## AlBNP(112̄0) surface (space group P3m1, #156), slab thickness = 6.3 Å
DFT-LDA results
remark: doubtful: it includes the strain energy of another functional's geometry
surface energy: 1.64 J/m²

## InPd₂Zr(110) surface (space group Fm3̄m, #225), slab thickness = 9.2 Å
HSE06 hybrid DFT results
remark: doubtful: it includes the strain energy of another functional's geometry
surface energy: 1.45 J/m²

## NbZr₅C₆(010) surface (space group C2/m, #12), slab thickness = 9.8 Å
r2SCAN+SOC results
remark: doubtful: it includes the strain energy of another functional's geometry
surface energy: 3.31 J/m²

## Ga₂In₂Ba(100) surface (space group I4/mmm, #139), slab thickness = 4.7 Å
DFT (PBEsol) results
surface energy: 0.71 J/m²

## Cr₇Nb₆(101̄1) surface (space group R3̄m, #166), slab thickness = 4.2 Å
HISS results
remark: doubtful: it includes the strain energy of another functional's geometry
surface energy: 2.94 J/m²

## RhIrGe₄(110) surface (space group I4₁/amd, #141), slab thickness = 8.3 Å
HSE12+SOC results
remark: doubtful: it includes the strain energy of another functional's geometry
surface energy: 1.19 J/m²

## Al₂InPSb₂(112̄0) surface (space group P3m1, #156), slab thickness = 4.3 Å
r2SCAN meta-GGA results
surface energy: 0.42 J/m²

## ZnPt₂RhSc₄(101̄0) surface (space group R3̄m, #166), slab thickness = 4.0 Å
HSE12s results
remark: doubtful: it includes the strain energy of another functional's geometry
surface energy: 1.53 J/m²

## NaAlI4 (space group I-4), (100) surface, 14.3 Å film
DFT (PBEsol) results
surface energy: 0.02 J/m²

## Nb₈Ta(100) surface (space group I4/mmm, #139), slab thickness = 19.6 Å
r2SCAN+SOC results
remark: doubtful: it includes the strain energy of another functional's geometry
surface energy: 2.44 J/m²

## Zr₃Sr₂O₈(110) surface (space group C2/m, #12), slab thickness = 11.2 Å
HISS results
remark: doubtful: it includes the strain energy of another functional's geometry
surface energy: 1.09 J/m²

## HgGeS(112̄0) surface (space group P3m1, #156), slab thickness = 10.7 Å
r2SCAN+SOC results
remark: doubtful: it includes the strain energy of another functional's geometry
surface energy: 0.21 J/m²

## Mg2Rh (space group Cmcm), (110) surface, 12.4 Å film
WC results
remark: doubtful: it includes the strain energy of another functional's geometry
surface energy: 1.58 J/m²

## Heusler SnNi₂Ti(110) surface, slab thickness = 6.4 Å
HSE12s+SOC results
remark: doubtful: it includes the strain energy of another functional's geometry
surface energy: 1.84 J/m²

## Sc2TiRu3Si3 (space group Amm2), (010) surface, 17.4 Å film
HSE12 results
remark: doubtful: it includes the strain energy of another functional's geometry
surface energy: 2.47 J/m²

## SrAuP (space group Immm), (100) surface, 8.6 Å film
r2SCAN+SOC results
remark: doubtful: it includes the strain energy of another functional's geometry
surface energy: 0.93 J/m²

## Al₈Ti(001) surface (space group I4/mmm, #139), slab thickness = 5.8 Å
r2SCAN meta-GGA results
surface energy: 1.33 J/m²

## YAlSi (space group I41md), (110) surface, 4.3 Å film
r2SCAN meta-GGA results
surface energy: 1.21 J/m²

## FeMnSi₂(100) surface (space group P2₁, #4), slab thickness = 4.4 Å
r2SCAN meta-GGA results
remark: doubtful: it includes the strain energy of another functional's geometry
surface energy: 1.77 J/m²

## InZnCsP₂(100) surface (space group C2/m, #12), slab thickness = 13.3 Å
DFT-LDA results
remark: doubtful: it includes the strain energy of another functional's geometry
surface energy: 0.52 J/m²

## TlRbI₂(101̄0) surface (space group R3̄m, #166), slab thickness = 7.2 Å
r2SCAN+SOC results
remark: doubtful: it includes the strain energy of another functional's geometry
surface energy: 0.19 J/m²

## SrAuAs (space group I41md), (110) surface, 4.6 Å film
HSE03 results
remark: doubtful: it includes the strain energy of another functional's geometry
surface energy: 0.61 J/m²

## AlNi₃Ta₂(101̄0) surface (space group P6₃/mmc, #194), slab thickness = 8.4 Å
r2SCAN meta-GGA results
surface energy: 2.81 J/m²

## Cu₅Ta(110) surface (space group P4/mmm, #123), slab thickness = 7.7 Å
HSE06 hybrid DFT results
remark: doubtful: it includes the strain energy of another functional's geometry
surface energy: 1.77 J/m²

## Au4Ag4Sn (space group I4/mmm), (110) surface, 18.9 Å film
HSE12s results
remark: doubtful: it includes the strain energy of another functional's geometry
surface energy: 0.95 J/m²

## MgAc2O4 (space group I4/mmm), (100) surface, 3.9 Å film
r2SCAN+D4 results
surface energy: 1.07 J/m²

## NiPt₄Co₂Fe₃(110) surface (space group Pmm2, #25), slab thickness = 8.6 Å
DFT (PBEsol) results
surface energy: 2.11 J/m²

## Cs₂Te₃(110) surface (space group Cmc2₁, #36), slab thickness = 20.6 Å
PET-OMat-S (machine-learned potential) results
surface energy: 0.09 J/m²

## Sn₄Sr(110) surface (space group Cmcm, #63), slab thickness = 18.3 Å
r2SCAN meta-GGA results
surface energy: 0.47 J/m²

## CoBa₂B₂O₆(100) surface (space group C2/m, #12), slab thickness = 8.3 Å
MACE-MPA-0 (machine-learned potential) results
remark: not the ground state
surface energy: 0.64 J/m²

## ordered In₀.₅Ga₀.₅Bi(110) surface (space group I4̄2d, #122), slab thickness = 6.9 Å
PET-MAD-S 1.6 (machine-learned potential) results
surface energy: 0.39 J/m²

## Hf2MnIr (space group P4/mmm), (110) surface, 4.5 Å film
HSE06 hybrid DFT results
remark: doubtful: it includes the strain energy of another functional's geometry
surface energy: 1.51 J/m²